r²SCAN+U gives BaYMn2O5 (P4/mmm) an average net Bader charge per Ba atom of 1.56 e, an average net Bader charge per Y atom of 2.24 e, an average net Bader charge per Mn atom of 1.58 e and an average net Bader charge per O atom of -1.39 e.
r²SCAN gives Li<sub>3</sub>Y<sub>2</sub>TiS<sub>6</sub> (C2/m) a valence-band separation E<sub>v1</sub> − E<sub>v2</sub> within the VBM spin channel of 1.31 eV.